Computed values

perovskite MoCaO3
functional: r2SCAN+U
frequency of the lowest-lying optical mode: 101 cm^-1

Pd5YAs [P4/mmm]
functional: DFT (r2SCAN)
magnetic moment per atom: 0.00 μB per atom

Cd2GeSe4 [I-4]
functional: r2SCAN+rVV10
heat of formation: -0.55 eV/atom

RhMnGe [Pnma]
functional: DFT (r2SCAN)
magnetic moment per atom: 1.31 μB per atom